α-As2Te3 in C2/m, interstitial Si
functional: HSE06
remark: a lower state may be missing; spin-orbit coupling matters here, and is left out; a charge may not be stable; this method missed its lab check
charge-state transition level (+4/+2) referenced to the VBM: 0.11 eV
charge-state transition level (+4/+2) under the CBM: 0.65 eV

zinc oxide, vacancy-magnesium pair (v_Zn–Mg_Zn), charge 0, spin 1, about C1 symmetry, nucleus: Zn with 4 O at 1.94 to 2.00 Å, 3.97 Å from the atom with the most spin
functional: PBEsol on HSE06 geometries
quadrupole coupling constant of ⁶⁷Zn: 11.4 MHz
Voronoi atomic spin population ρ: 0.017 electrons

the reaction SiH3SiHSiH3* → SiH3SiH* + SiH3* on Ru/Si-terminated CsCl-type RuSi(110)
functional: RPBE//rev-vdW-DF2
remark: not checked against measurements; a bond is so stretched that an adsorbate may be little more than its pieces
energy of reaction with all species adsorbed separately: -0.14 eV

diamond cubic Si in Fd-3m, interstitial Zr, charge 0, spin 1, about C3v symmetry, nucleus: Si with 4 Si at 2.33 to 2.49 Å and 1 Zr at 2.82 Å, 2.82 Å from the atom with the most spin, mean of 3 alike
functional: PBEsol on HSE06 geometries
remark: the ground state is unsure; not fully relaxed
Voronoi atomic spin population ρ: 0.059 electrons